DFT results

We ran WC on the (10-10) surface of NbV2 in P63/mmc (4.4 Å film) and found that its DOS near E_F (about ±0.2 eV) is 1.792 states/eV per atom.